Simulation summary

r2SCAN+rVV10 run on unsupported 8-cation-layer Hf0.5Zr0.5O2 (112) slab cleaved from the tetragonal P42/nmc phase, indexed on a 3.6 × 3.6 × 5.2 Å cell, Hf and Zr in alternate planes, at -1.5% biaxial strain, bare (remark: the same calculation in HSE06 missed its lab check; the k-mesh can miss a band edge) finished: ionisation energy I from bulk Ev at the face with higher E_vac = 7.25 eV, ionization energy from the bulk VBM at the surface with the lower vacuum level = 7.20 eV